{"compound": "the reaction HCl* → Cl* + H* on Si-terminated C54-TiSi2(111) precovered with 10.3 Cl per nm²", "system": "1.36 nm² cell", "method": "rev-vdW-DF2", "remark": "the layer has a lower arrangement that the search missed; the surface itself rearranges; counts from the reactant's rearranged layer; may include a further rebuilding of the surface; the saddle is mainly another motion than the bond's breaking", "length of the breaking Cl-H bond in the transition state [angstrom]": 1.34, "magnitude of the imaginary vibrational wavenumber at the saddle point, slab kept rigid [1/cm]": 485, "q_ads(TS), net Bader charge [e]": -0.05, "zero-point vibrational energy correction to the forward reaction barrier [eV]": -0.03}
{"compound": "reaction HCl* → Cl* + H* on Ni/Si-terminated NiSi(111) precovered with 2.6 Si per nm²", "system": "1.16 nm² cell", "method": "rev-vdW-DF2", "length of the breaking Cl-H bond in the transition state [angstrom]": 1.50, "magnitude of the imaginary vibrational wavenumber at the saddle point, slab kept rigid [1/cm]": 309, "q_ads(TS), net Bader charge [e]": -0.27, "zero-point vibrational energy correction to the forward reaction barrier [eV]": -0.07}
{"compound": "reaction HCl* + O* → OH* + Cl* on Rh(211)", "method": "rev-vdW-DF2", "remark": "a reactant or product has no intact minimum", "length of the breaking Cl-H bond in the transition state [angstrom]": 1.43, "transition-state H–O distance for the bond being formed [angstrom]": 1.53, "magnitude of the imaginary vibrational wavenumber at the saddle point, slab kept rigid [1/cm]": 386, "q_ads(TS), net Bader charge [e]": -0.78}
{"compound": "the reaction HCl* → Cl* + H* on Si-terminated Mo5Si3(110)", "method": "rev-vdW-DF2", "length of the breaking Cl-H bond in the transition state [angstrom]": 1.41, "magnitude of the imaginary vibrational wavenumber at the saddle point, slab kept rigid [1/cm]": 74, "q_ads(TS), net Bader charge [e]": -0.23, "zero-point vibrational energy correction to the forward reaction barrier [eV]": -0.05}
{"compound": "the reaction HCl* + O* → OH* + Cl* on Si-terminated tetragonal WSi2(112)", "method": "rev-vdW-DF2", "remark": "the surface itself rearranges", "length of the breaking Cl-H bond in the transition state [angstrom]": 1.47, "transition-state H–O distance for the bond being formed [angstrom]": 1.35, "magnitude of the imaginary vibrational wavenumber at the saddle point, slab kept rigid [1/cm]": 238, "q_ads(TS), net Bader charge [e]": -1.61, "zero-point vibrational energy correction to the forward reaction barrier [eV]": -0.03}
{"compound": "HCl* + O* → OH* + Cl* on an Si-terminated CoSi2(111) slab", "method": "rev-vdW-DF2", "length of the breaking Cl-H bond in the transition state [angstrom]": 1.30, "transition-state H–O distance for the bond being formed [angstrom]": 3.10, "magnitude of the imaginary vibrational wavenumber at the saddle point, slab kept rigid [1/cm]": 217, "q_ads(TS), net Bader charge [e]": -1.36, "zero-point vibrational energy correction to the forward reaction barrier [eV]": -0.01}
{"compound": "dissociation of adsorbed HCl into adsorbed Cl and H on Al/Ir-terminated IrAl(110)", "method": "rev-vdW-DF2", "remark": "the saddle is mainly another motion than the bond's breaking", "length of the breaking Cl-H bond in the transition state [angstrom]": 1.35, "magnitude of the imaginary vibrational wavenumber at the saddle point, slab kept rigid [1/cm]": 37, "q_ads(TS), net Bader charge [e]": -0.07, "zero-point vibrational energy correction to the forward reaction barrier [eV]": -0.01}
{"compound": "reaction HCl* → Cl* + H* on Si-terminated tetragonal MoSi2(112) precovered with 4.8 Cl per nm²", "system": "1.24 nm² cell", "method": "rev-vdW-DF2", "remark": "the surface itself rearranges; the layer rearranges into a higher form than its reference, and a lower one may exist", "length of the breaking Cl-H bond in the transition state [angstrom]": 1.49, "magnitude of the imaginary vibrational wavenumber at the saddle point, slab kept rigid [1/cm]": 702, "q_ads(TS), net Bader charge [e]": -0.20, "zero-point vibrational energy correction to the forward reaction barrier [eV]": -0.11}